First-principles data

r2SCAN on r2SCAN+rVV10 geometries gives a surface Ge atom (bonded to 3 Ge, and to C of the adsorbate; 0.5 Å below the adsorbate-free surface's top heavy atom) beside intact adsorbed Pt(MeCp)Me3 on bare Ge(100) in the p(2×2) buckled-dimer reconstruction (adsorbate coverage of 0.78 per nm²) (remark: partly dissociated, with a bond stretched by over 18%; at best metastable, as a reacted form is lower) a Bader charge of Ge (ground state) of 0.33 e and a Bader charge of Ge (with the core hole, counting its charge) of 0.03 e.